Computed values

BLYP+D3 gives the (100) surface of Cd2STe in Pmn21 (13.1 Å film) (remark: doubtful: it includes the strain energy of another functional's geometry) a surface energy per unit area of 0.48 J/m2.